| Formula | Symmetry | Functional | Volume [Å³ per atom] |
|---|---|---|---|
| Br2OTi | No. 44 | HSE06+D3 | 21.3 |
| CuNa2O2 | No. 71 | r²SCAN+U | 13.0 |